formula & case & theory & remark & defect formation energy (DFE) w.r.t. one half of a free F₂ molecule [eV] \\
\hline
CsF & neutral F vacancy, rock-salt, charge 0, unpaired electrons: 1 & hybrid DFT (HSE06) & not checked against measurements & 6.13 \\